DFT results

Task: estimate the transition-state theory on r²SCAN-D4//PBE0-D3(BJ) result for the gas-phase reaction SiH2Br2 + H2O → SiH2Br(OH) + HBr (remark: not checked against measurements; the barrier from the reactants' complex may be much higher).
Answer: log10 of the pseudo-first-order rate constant in s⁻¹ at 100 Pa of co-reactant and 200 °C -1.7, log10 of the pseudo-first-order rate constant in s⁻¹ at 100 Pa of co-reactant and 300 °C -1.0 and log10 of the pseudo-first-order rate constant in s⁻¹ at 100 Pa of co-reactant and 400 °C -0.4

Q: What does transition-state theory on ωB97M(2)//PBE0-D3(BJ) give for the gas-phase reaction As(OiPr)3 + H2O → As(OH)(OiPr)2 + iPrOH (remark: not checked against measurements; the barrier from the reactants' complex may be much higher)?
A: The log10 of the pseudo-first-order rate constant in s⁻¹ at 100 Pa of co-reactant and 200 °C is -9.7, the log10 of the pseudo-first-order rate constant in s⁻¹ at 100 Pa of co-reactant and 300 °C is -7.7 and the log10 of the pseudo-first-order rate constant in s⁻¹ at 100 Pa of co-reactant and 400 °C is -6.3.

Task: estimate the transition-state theory on ωB97M(2)//PBE0-D3(BJ) result for the gas-phase reaction SiH3(NiPr2) + HF → SiH2F(NiPr2) + H2 (remark: not checked against measurements; the barrier from the reactants' complex may be much higher).
Answer: log10 of the pseudo-first-order rate constant in s⁻¹ at 100 Pa of co-reactant and 200 °C -9.6, log10 of the pseudo-first-order rate constant in s⁻¹ at 100 Pa of co-reactant and 300 °C -7.6 and log10 of the pseudo-first-order rate constant in s⁻¹ at 100 Pa of co-reactant and 400 °C -6.1

Task: estimate the transition-state theory on PBE0-D3(BJ) result for the gas-phase reaction WO2F2 + NH3 → WO2F(NH2) + HF (remark: not checked against measurements; the saddle lies below the separated products; the barrier from the reactants' complex may be much higher).
Answer: log10 of the pseudo-first-order rate constant in s⁻¹ at 100 Pa of co-reactant and 200 °C -0.6, log10 of the pseudo-first-order rate constant in s⁻¹ at 100 Pa of co-reactant and 300 °C 0.0 and log10 of the pseudo-first-order rate constant in s⁻¹ at 100 Pa of co-reactant and 400 °C 0.4

Q: What does transition-state theory on PBE0-D3(BJ) give for the gas-phase reaction RuCp(dmpd) + H2 → Ru(dmpd)H + CpH (dmpd: 2,4-dimethylpentadienyl) (remark: not checked against measurements; the saddle lies below the separated products; oxidative addition wasn't searched)?
A: The log10 of the pseudo-first-order rate constant in s⁻¹ at 100 Pa of co-reactant and 200 °C is -21.1, the log10 of the pseudo-first-order rate constant in s⁻¹ at 100 Pa of co-reactant and 300 °C is -15.7 and the log10 of the pseudo-first-order rate constant in s⁻¹ at 100 Pa of co-reactant and 400 °C is -11.9.

Q: What does transition-state theory on ωB97M-V//PBE0-D3(BJ) give for the gas-phase reaction Mg(EtCp)2 + HF → Mg(EtCp)F + EtCpH (remark: not checked against measurements; the saddle lies below the separated products; the reactants first form a complex; the barrier from the reactants' complex may be much higher)?
A: The log10 of the pseudo-first-order rate constant in s⁻¹ at 100 Pa of co-reactant and 200 °C is 6.0, the log10 of the pseudo-first-order rate constant in s⁻¹ at 100 Pa of co-reactant and 300 °C is 5.5 and the log10 of the pseudo-first-order rate constant in s⁻¹ at 100 Pa of co-reactant and 400 °C is 5.1.

Q: What does transition-state theory on ωB97M(2)//PBE0-D3(BJ) give for the gas-phase reaction Sn(tBu)(NMe2)3 + NH3 → Sn(tBu)(NH2)(NMe2)2 + HNMe2 (remark: not checked against measurements; the barrier from the reactants' complex may be much higher)?
A: The log10 of the pseudo-first-order rate constant in s⁻¹ at 100 Pa of co-reactant and 200 °C is -3.6, the log10 of the pseudo-first-order rate constant in s⁻¹ at 100 Pa of co-reactant and 300 °C is -2.6 and the log10 of the pseudo-first-order rate constant in s⁻¹ at 100 Pa of co-reactant and 400 °C is -1.9.

Q: What does transition-state theory on ωB97M-V//PBE0-D3(BJ) give for the gas-phase reaction MoCp(allyl)(CO)2 + H2 → Mo(allyl)H(CO)2 + CpH (remark: not checked against measurements; the saddle lies below the separated products; oxidative addition wasn't searched)?
A: The log10 of the pseudo-first-order rate constant in s⁻¹ at 100 Pa of co-reactant and 200 °C is -22.2, the log10 of the pseudo-first-order rate constant in s⁻¹ at 100 Pa of co-reactant and 300 °C is -17.5 and the log10 of the pseudo-first-order rate constant in s⁻¹ at 100 Pa of co-reactant and 400 °C is -14.2.

Q: What does transition-state theory on CCSD(T)//PBE0-D3(BJ) give for the gas-phase reaction WCp2H2 + NH3 → WCp2H(NH2) + H2 (remark: not checked against measurements; the barrier from the reactants' complex may be much higher)?
A: The log10 of the pseudo-first-order rate constant in s⁻¹ at 100 Pa of co-reactant and 200 °C is -24.6, the log10 of the pseudo-first-order rate constant in s⁻¹ at 100 Pa of co-reactant and 300 °C is -19.8 and the log10 of the pseudo-first-order rate constant in s⁻¹ at 100 Pa of co-reactant and 400 °C is -16.3.

Task: estimate the transition-state theory on ωB97M-V//PBE0-D3(BJ) result for the gas-phase reaction Hf(NMe2)4 + NH3 → Hf(NH2)(NMe2)3 + HNMe2 (remark: not checked against measurements; the barrier from the reactants' complex may be much higher).
Answer: log10 of the pseudo-first-order rate constant in s⁻¹ at 100 Pa of co-reactant and 200 °C 0.0, log10 of the pseudo-first-order rate constant in s⁻¹ at 100 Pa of co-reactant and 300 °C 0.4 and log10 of the pseudo-first-order rate constant in s⁻¹ at 100 Pa of co-reactant and 400 °C 0.6

Task: estimate the transition-state theory on PBE0-D3(BJ) result for the gas-phase reaction PtMe2(cod) + NH3 → PtMe(NH2)(cod) + CH4 (cod: 1,5-cyclooctadiene) (remark: not checked against measurements; the barrier from the reactants' complex may be much higher).
Answer: log10 of the pseudo-first-order rate constant in s⁻¹ at 100 Pa of co-reactant and 200 °C -14.3, log10 of the pseudo-first-order rate constant in s⁻¹ at 100 Pa of co-reactant and 300 °C -11.3 and log10 of the pseudo-first-order rate constant in s⁻¹ at 100 Pa of co-reactant and 400 °C -9.3

Q: What does transition-state theory on r²SCAN-D4//PBE0-D3(BJ) give for the gas-phase reaction MoO2(tBu-amd)2 + H2 → MoO2H(tBu-amd) + HtBu-amd (tBu-amd: N,N'-di-tert-butylacetamidinato) (remark: not checked against measurements)?
A: The log10 of the pseudo-first-order rate constant in s⁻¹ at 100 Pa of co-reactant and 200 °C is -11.0, the log10 of the pseudo-first-order rate constant in s⁻¹ at 100 Pa of co-reactant and 300 °C is -8.5 and the log10 of the pseudo-first-order rate constant in s⁻¹ at 100 Pa of co-reactant and 400 °C is -6.8.

Task: estimate the transition-state theory on r²SCAN-D4//PBE0-D3(BJ) result for the gas-phase reaction Ge(NEtMe)4 + H2O → Ge(NEtMe)3(OH) + HNEtMe (remark: not checked against measurements; the barrier from the reactants' complex may be much higher).
Answer: log10 of the pseudo-first-order rate constant in s⁻¹ at 100 Pa of co-reactant and 200 °C -4.4, log10 of the pseudo-first-order rate constant in s⁻¹ at 100 Pa of co-reactant and 300 °C -3.2 and log10 of the pseudo-first-order rate constant in s⁻¹ at 100 Pa of co-reactant and 400 °C -2.4

Q: What does transition-state theory on PBE0-D3(BJ) give for the gas-phase reaction Rh(Me-amd)(C2H4)2 + H2 → RhH(C2H4)2 + HMe-amd (Me-amd: N,N'-dimethylacetamidinato) (remark: not checked against measurements; the saddle lies below the separated products; oxidative addition wasn't searched)?
A: The log10 of the pseudo-first-order rate constant in s⁻¹ at 100 Pa of co-reactant and 200 °C is -3.7, the log10 of the pseudo-first-order rate constant in s⁻¹ at 100 Pa of co-reactant and 300 °C is -2.5 and the log10 of the pseudo-first-order rate constant in s⁻¹ at 100 Pa of co-reactant and 400 °C is -1.7.

Task: estimate the transition-state theory on ωB97M-V//PBE0-D3(BJ) result for the gas-phase reaction GaF3 + H2S → GaF2(SH) + HF (remark: not checked against measurements; the saddle lies below the separated products; the reactants first form a complex; the barrier from the reactants' complex may be much higher).
Answer: log10 of the pseudo-first-order rate constant in s⁻¹ at 100 Pa of co-reactant and 200 °C 5.9, log10 of the pseudo-first-order rate constant in s⁻¹ at 100 Pa of co-reactant and 300 °C 5.4 and log10 of the pseudo-first-order rate constant in s⁻¹ at 100 Pa of co-reactant and 400 °C 5.0

Q: What does transition-state theory on ωB97M-V//PBE0-D3(BJ) give for the gas-phase reaction Zn(NEt2)2 + H2O → Zn(NEt2)(OH) + HNEt2 (remark: not checked against measurements; the saddle lies below the separated products; the reactants first form a complex; the barrier from the reactants' complex may be much higher)?
A: The log10 of the pseudo-first-order rate constant in s⁻¹ at 100 Pa of co-reactant and 200 °C is 4.5, the log10 of the pseudo-first-order rate constant in s⁻¹ at 100 Pa of co-reactant and 300 °C is 4.2 and the log10 of the pseudo-first-order rate constant in s⁻¹ at 100 Pa of co-reactant and 400 °C is 4.0.

Task: estimate the transition-state theory on r²SCAN-D4//PBE0-D3(BJ) result for the gas-phase reaction Si2H6 + NH3 → SiH3(NH2) + SiH4 (remark: not checked against measurements; the barrier from the reactants' complex may be much higher).
Answer: log10 of the pseudo-first-order rate constant in s⁻¹ at 100 Pa of co-reactant and 200 °C -13.3, log10 of the pseudo-first-order rate constant in s⁻¹ at 100 Pa of co-reactant and 300 °C -10.4 and log10 of the pseudo-first-order rate constant in s⁻¹ at 100 Pa of co-reactant and 400 °C -8.3

Task: estimate the transition-state theory on r²SCAN-D4//PBE0-D3(BJ) result for the gas-phase reaction TiCp(OMe)3 + H2O → Ti(OH)(OMe)3 + CpH (remark: not checked against measurements; the barrier from the reactants' complex may be much higher).
Answer: log10 of the pseudo-first-order rate constant in s⁻¹ at 100 Pa of co-reactant and 200 °C -4.5, log10 of the pseudo-first-order rate constant in s⁻¹ at 100 Pa of co-reactant and 300 °C -3.3 and log10 of the pseudo-first-order rate constant in s⁻¹ at 100 Pa of co-reactant and 400 °C -2.5

Task: estimate the transition-state theory on ωB97M-V//PBE0-D3(BJ) result for the gas-phase reaction Si2Cl6 + HF → SiFCl3 + SiHCl3 (remark: not checked against measurements; the barrier from the reactants' complex may be much higher).
Answer: log10 of the pseudo-first-order rate constant in s⁻¹ at 100 Pa of co-reactant and 200 °C -16.0, log10 of the pseudo-first-order rate constant in s⁻¹ at 100 Pa of co-reactant and 300 °C -12.6 and log10 of the pseudo-first-order rate constant in s⁻¹ at 100 Pa of co-reactant and 400 °C -10.2

Q: What does transition-state theory on r²SCAN-D4//PBE0-D3(BJ) give for the gas-phase reaction VMe4 + NH3 → VMe3(NH2) + CH4 (remark: not checked against measurements; the barrier from the reactants' complex may be much higher)?
A: The log10 of the pseudo-first-order rate constant in s⁻¹ at 100 Pa of co-reactant and 200 °C is -4.3, the log10 of the pseudo-first-order rate constant in s⁻¹ at 100 Pa of co-reactant and 300 °C is -3.1 and the log10 of the pseudo-first-order rate constant in s⁻¹ at 100 Pa of co-reactant and 400 °C is -2.3.

Q: What does transition-state theory on PBE0-D3(BJ) give for the gas-phase reaction Zr(MeCp)2Me(OMe) + HF → Zr(MeCp)2MeF + MeOH (remark: not checked against measurements; the reactants first form a complex; the barrier from the reactants' complex may be much higher)?
A: The log10 of the pseudo-first-order rate constant in s⁻¹ at 100 Pa of co-reactant and 200 °C is 5.1, the log10 of the pseudo-first-order rate constant in s⁻¹ at 100 Pa of co-reactant and 300 °C is 4.6 and the log10 of the pseudo-first-order rate constant in s⁻¹ at 100 Pa of co-reactant and 400 °C is 4.2.

Task: estimate the transition-state theory on ωB97M-V//PBE0-D3(BJ) result for the gas-phase reaction SnMe(NMe2)3 + NH3 → Sn(NH2)(NMe2)3 + CH4 (remark: not checked against measurements; the barrier from the reactants' complex may be much higher).
Answer: log10 of the pseudo-first-order rate constant in s⁻¹ at 100 Pa of co-reactant and 200 °C -16.3, log10 of the pseudo-first-order rate constant in s⁻¹ at 100 Pa of co-reactant and 300 °C -13.0 and log10 of the pseudo-first-order rate constant in s⁻¹ at 100 Pa of co-reactant and 400 °C -10.6

Q: What does transition-state theory on r²SCAN-D4//PBE0-D3(BJ) give for the gas-phase reaction Ti(OMe)4 + H2O → Ti(OH)(OMe)3 + MeOH (remark: not checked against measurements; the saddle lies below the separated products; the barrier from the reactants' complex may be much higher)?
A: The log10 of the pseudo-first-order rate constant in s⁻¹ at 100 Pa of co-reactant and 200 °C is 1.7, the log10 of the pseudo-first-order rate constant in s⁻¹ at 100 Pa of co-reactant and 300 °C is 1.8 and the log10 of the pseudo-first-order rate constant in s⁻¹ at 100 Pa of co-reactant and 400 °C is 1.9.

Task: estimate the transition-state theory on r²SCAN-D4//PBE0-D3(BJ) result for the gas-phase reaction Ti(NEt2)4 + H2S → Ti(NEt2)3(SH) + HNEt2 (remark: not checked against measurements; the barrier from the reactants' complex may be much higher).
Answer: log10 of the pseudo-first-order rate constant in s⁻¹ at 100 Pa of co-reactant and 200 °C 2.4, log10 of the pseudo-first-order rate constant in s⁻¹ at 100 Pa of co-reactant and 300 °C 2.3 and log10 of the pseudo-first-order rate constant in s⁻¹ at 100 Pa of co-reactant and 400 °C 2.2